amorphous multicomponent oxide with In, Ga and Zn cations in a mole ratio of 5:1:6, O atom (bonded to 2 In, 1 Ga and 1 Zn; 2.90 Å from the defect) at an O vacancy holding two H (charge 0; as two H on metals; the missing O was bonded to 3 In; nearest metals In at 2.0 Å, In at 2.4 Å, In at 2.5 Å, In at 2.6 Å and In at 3.1 Å) by LAK on r²SCAN geometries (remark: such values missed their lab check; a learned potential made the glass; includes a lasting rearrangement of the glass; the sign means little, as η is near 1) -> oxygen-17 quadrupolar coupling C_Q -1.54 MHz
hydroxylated anatase TiO2(001) surface (4.7 terminal OH/nm²), C atom (in C3H9Si; bonded to 3 H and Si; one of 3 alike) of the adsorbed product of the step O-H* + SiMe3(NMe2) → O-SiMe3* + HNMe2, surface coverage 0.78 nm⁻² by PBEsol ΔSCF on r²SCAN+rVV10 geometries (remark: its lab check passed, but had no case like this; the real surface's full reconstruction is left out; the product may have lower forms) -> C 1s binding energy (referenced to the vacuum level of the adsorbate-free surface, calibrated to one measured line) 289.20 eV
HF-promoted cleavage of the Si–F bond by H2O in aqueous Si(OSiH3)3–F (a model cluster for fluorinated SiO2), 3 additional explicit water molecules, 1 M etchant, associative mechanism by LC-ωPBE-D3(BJ)/SMD//B3LYP-D4 (remark: this method missed its lab check) -> ΔGRC relative to isolated reactants (T = 25 °C) 26.9 kJ/mol, free energy ΔG of the reaction intermediate referenced to infinitely separated reactants (adduct, 25 °C) 67.7 kJ/mol, Gibbs free energy of TS2 (Si–F bond cleavage) relative to the separated reactants at 25 °C 82.5 kJ/mol, G(product complex) − G(separated reactants) at 25 °C 42.5 kJ/mol
interstitial O in amorphous In-Ga-Zn oxide (In:Ga:Zn = 5:1:3), at a site where it rests at charge 0 as a peroxide ion, with O bonded to Ga at 1.92 Å, In at 2.46 Å, In at 2.61 Å, and O bonded to Zn at 2.11 Å, In at 2.15 Å, Fermi level at the conduction band minimum, against ½O2 by hybrid DFT (HSE06) (remark: a learned potential made the glass; not checked against measurements, and a related check on crystals missed; a single hole may be bound too weakly; one site in one model) -> energy required to form the defect in charge state -1 0.42 eV
gas-phase dissociative electron attachment e⁻ + AlMe2(NMe2) → AlMe2 + NMe2⁻ by CCSD(T)//ωB97X-D3(BJ) (remark: not checked against measurements) -> minimum energy thermochemically required for the reaction at 0 K 3.64 eV
Si(001)-(2×1):H surface with SB steps of the rebonded type, bare only at the reaction site, reaction SiH3* + H* → SiH2* + H2(g) (elimination from an adsorbed fragment; the group's H leaves with the other site's H) at two neighbouring rebonded atoms at a step's foot (Si-SiH3 and Si-H), 4.73 nm² surface cell by RPBE//r²SCAN+rVV10 (remark: not checked against measurements) -> reaction barrier 2.92 eV, backward barrier from the adsorbed products 1.86 eV
Heusler LiIrGa2 by DFT-PBEsol (remark: not checked against measurements) -> G/A (ballistic) across (001) 0.943 ×10¹⁵ S/m², G/A (ballistic) across (110) 0.917 ×10¹⁵ S/m², G/A (ballistic) across (111) 0.922 ×10¹⁵ S/m², orientation-averaged ballistic conductance per unit area 0.929 ×10¹⁵ S/m²
amorphous multicomponent oxide with In, Ga and Zn cations in a mole ratio of 3:1:1, Ga atom (bonded to 4 O at 1.83 to 1.87 Å), quenched, defect-free, sample ID 4 by DFT (r2SCAN) (remark: such values missed their lab check; a learned potential made the glass) -> C_Q(⁷¹Ga) -14.7 MHz, asymmetry ηQ of the quadrupole coupling tensor 0.60
ordered Hf0.5Zr0.5O2 [Pc], complex of a H interstitial and a Ti atom occupying a Hf lattice site (H(i)–Ti(Hf)), ordered alloy, lowest-energy configuration for each charge state by hybrid DFT (HSE06) (remark: the supercell may bias an open shell's anisotropy; not checked against measurements) -> lowest eigenvalue of the elastic dipole tensor in charge state 0 (positive for lattice expansion) -3.2 eV, median of the three elastic dipole tensor eigenvalues for the defect with charge 0 (positive when the crystal tends to expand) -0.3 eV, maximum eigenvalue of the elastic dipole tensor Pij for q = 0 (positive = expansive) 2.3 eV
wurtzite AlN with Sc on 8.33% of the cation sites, (0001) film at +2% biaxial strain, one quasi-random Al44Sc4N48 cell by DFT (r2SCAN) (remark: the same calculation in r2SCAN+rVV10 missed its lab check) -> optical dielectric constant normal to the c-axis 4.43, electronic contribution-only relative permittivity ε∞,33, 3 ∥ c 4.61
amorphous InGaZnO4 with a surface OH density of 6.9 nm⁻², C atom (in C10H14InO4; bonded to 3 H and C; one of 4 alike) of the adsorbed product of the step O-H* + In(acac)3 → O-In(acac)2* + Hacac, surface coverage 0.86 nm⁻² by r²SCAN on r²SCAN+rVV10 geometries (remark: one small patch, and a learned potential made the glass; the surface is metastable, as it has a lower form; the product may have lower forms) -> Bader effective charge of carbon in the ground state -0.01 e, QTAIM charge of C in the presence of the core hole, including the hole's charge -1.13 e, adsorbate's uptake of Bader electrons in response to core ionisation (overstates the charge transfer) 0.11, initial-state ΔBE(C 1s) range across like atoms (max − min) 0.33 eV
AlN (aluminum nitride), Hf atom occupying an Al lattice site (HfAl), most stable geometry for each charge state by hybrid DFT (HSE06) (remark: the spin is unsure; not checked against measurements) -> change in defect formation energy at -1.5% volumetric strain under hydrostatic deformation, charge state -1, Fermi level at the VBM 224 meV, change in defect formation energy at +1.5% volumetric strain under hydrostatic deformation, charge state -1, Fermi level at the VBM -221 meV, E_form(ε_biax = -2%) − E_form(ε_biax = 0), (001) plane, q = -1, EF = EV 754 meV, E_form(ε_biax = +2%) − E_form(ε_biax = 0), (001) plane, q = -1, EF = EV -769 meV, strain-induced shift in formation energy for the lowest-energy defect orientation, uniaxial stress along [100], -1% strain, q = -1, EF = E_VBM 135 meV, strain-induced shift in formation energy for the lowest-energy defect orientation, uniaxial stress along [100], +1% strain, q = -1, EF = E_VBM -140 meV
gas-phase reaction CuCp(PEt3) → CuCp + PEt3 by r²SCAN-D4//PBE0-D3(BJ) (remark: this method missed its lab check) -> bond dissociation enthalpy at 298 K 265.6 kJ/mol
initially bare MgO(100), after adsorbing 5.7 HCl per nm², 1.41 nm² cell by r²SCAN+rVV10 (remark: a rebuilt layer, which a real surface needn't reach) -> pre-modification mean Bader charge, lifted surface Mg bonded to 4 added Cl 1.74 e, mean Bader charge after the modification, lifted surface Mg bonded to 4 Cl of the added atoms 1.73 e
V_Al–O_N at the 180° (10-10) DW in w-AlN, zigzag inversion domain wall IDB*, charge -2, defect on sites (0.333, 0.667, 0) and (-0.333, 0.333, 0) of the non-polar prototype cell, one defect in every 93 Å² of wall plane, wall held planar throughout its motion by LDA on r²SCAN+rVV10 geometries (remark: not checked against measurements; uncorrected for its images' field, which can attract the wall) -> Ea for domain-wall motion past the defect (overall, easy direction) 3.637 eV, highest overall energy barrier for domain-wall motion past the defect in the harder direction 3.846 eV
gamma-ZrH [P42/mmc] by r²SCAN+rVV10//rev-vdW-DF2 (remark: not checked against measurements) -> harmonic-phonon reaction enthalpy for formation from solid Zr and H2 gas (298 K, 1 bar) -0.484 eV/atom